Task: estimate the r²SCAN+D3(BJ) result for rhombohedral Zn<sub>3</sub>Al<sub>2</sub>S<sub>5</sub>Se (R3).
Answer: m<sub>e</sub>* 0.23 m_0